Simulation summary

1. glassy Si–B–Al–O (21.4 at.% Si, 7.9 at.% B, 6.4 at.% Al and 64.3 at.% O): r2SCAN+rVV10 (remark: a learned potential made the glass) gravimetric density 2.181 g/cm^3, elastic modulus 56.6 GPa, average coordination number of the cations 3.78, mean bond length ⟨d⟩ 1.598 angstrom, energy of formation -2.89 eV atom⁻¹
2. glassy GeAsTe (atomic ratio Ge:As:Te = 22:26:52): r2SCAN+rVV10 (remark: a learned potential made the glass) gravimetric density 5.294 g/cm^3, elastic modulus 22.8 GPa, average coordination number 2.73, mean bond length ⟨d⟩ 2.614 angstrom, energy of formation 0.0725 eV atom⁻¹
3. glassy GeTeSe (atomic ratio Ge:Te:Se = 42:38:20): r2SCAN+rVV10 (remark: a learned potential made the glass) gravimetric density 5.144 g/cm^3, elastic modulus 24.3 GPa, average coordination number 2.82, mean bond length ⟨d⟩ 2.599 angstrom, energy of formation -0.0175 eV atom⁻¹
4. amorphous Al81La19 oxynitride with 21% N: r2SCAN+rVV10 (remark: a learned potential made the glass) gravimetric density 3.941 g/cm^3, elastic modulus 135 GPa, average coordination number of the cations 4.70, mean bond length ⟨d⟩ 2.016 angstrom, energy of formation -2.89 eV atom⁻¹
5. glassy Sn–Si–In–O (23.3 at.% Sn, 7.8 at.% Si, 2.7 at.% In and 66.2 at.% O): r2SCAN+rVV10 (remark: a learned potential made the glass) gravimetric density 5.479 g/cm^3, elastic modulus 91.7 GPa, average coordination number of the cations 5.33, mean bond length ⟨d⟩ 1.991 angstrom, energy of formation -1.98 eV atom⁻¹
6. glassy Ta–Zr–Hf–O (23 at.% Ta, 3.5 at.% Zr, 2.9 at.% Hf and 70.5 at.% O): r2SCAN+rVV10 (remark: a learned potential made the glass) gravimetric density 7.487 g/cm^3, elastic modulus 96.9 GPa, average coordination number of the cations 5.85, mean bond length ⟨d⟩ 1.997 angstrom, energy of formation -3.16 eV atom⁻¹
7. amorphous Ni47Fe33B20: DFT (r2SCAN) (remark: a learned potential made the glass) gravimetric density 7.906 g/cm^3, average coordination number 11.9, mean bond length ⟨d⟩ 2.420 angstrom, energy of formation -0.0289 eV atom⁻¹
8. glassy Ga–Ge–O (37.6 at.% Ga, 2 at.% Ge and 60.4 at.% O): r2SCAN+rVV10 (remark: a learned potential made the glass) gravimetric density 5.206 g/cm^3, elastic modulus 115 GPa, average coordination number of the cations 4.62, mean bond length ⟨d⟩ 1.892 angstrom, energy of formation -1.98 eV atom⁻¹
9. a-Si0.15Sb0.18Te0.67: a learned potential specific mass 5.151 g/cm^3, number density n 27.79 atoms/nm³, average coordination number 2.709
10. glassy Si–Al–Zr–O (23.7 at.% Si, 5.8 at.% Al, 4.8 at.% Zr and 65.7 at.% O): r2SCAN+rVV10 (remark: a learned potential made the glass) gravimetric density 2.687 g/cm^3, elastic modulus 75.9 GPa, average coordination number of the cations 4.21, mean bond length ⟨d⟩ 1.720 angstrom, energy of formation -3.07 eV atom⁻¹
11. amorphous Hf50Ti39Mg11 oxide: r2SCAN+rVV10 (remark: a learned potential made the glass) gravimetric density 6.876 g/cm^3, elastic modulus 135 GPa, average coordination number of the cations 5.95, mean bond length ⟨d⟩ 2.038 angstrom, energy of formation -3.50 eV atom⁻¹
12. amorphous Hf64Al36 oxynitride with 47% N: r2SCAN+rVV10 (remark: a learned potential made the glass) gravimetric density 8.075 g/cm^3, elastic modulus 158 GPa, average coordination number of the cations 5.29, mean bond length ⟨d⟩ 2.047 angstrom, energy of formation -2.57 eV atom⁻¹